1. surface-bound NH on the mixed Al/Sc-terminated (111) plane of Al3Sc, in-plane cell area 1.16 nm²: r²SCAN+rVV10//rev-vdW-DF2 (remark: not checked against measurements) average formation energy per adsorbate at a coverage of 0.9 nm⁻², relative to gas-phase NH3 and H2 -1.23 eV, average formation energy per adsorbate at a coverage of 3.4 nm⁻², relative to gas-phase NH3 and H2 -1.40 eV, average formation energy per adsorbate at a coverage of 5.2 nm⁻², relative to gas-phase NH3 and H2 -1.32 eV, average formation energy per adsorbate at a coverage of 6.9 nm⁻², relative to gas-phase NH3 and H2 -1.31 eV, average formation energy per adsorbate at a coverage of 10.3 nm⁻², relative to gas-phase NH3 and H2 -1.26 eV
2. Pt_4 cluster on the clean W-terminated WC(0001) surface, most favorable adsorption geometry found, cluster unreacted with the surface: r²SCAN+rVV10 (remark: this method missed its lab check; a larger cell may hold a lower, longer shape) average adatom–adatom binding energy per atom of the cluster, isolated-adatom reference (positive = attractive) 0.11 eV, energy required to detach a single atom from the cluster onto the bare surface as an isolated adatom 0.20 eV, energy per atom relative to the bulk metal -0.70 eV, average energy per atom needed to remove all atoms of the cluster from the surface to vacuum as free atoms 6.81 eV, splitting energy into 2-atom + 2-atom adsorbed clusters 0.36 eV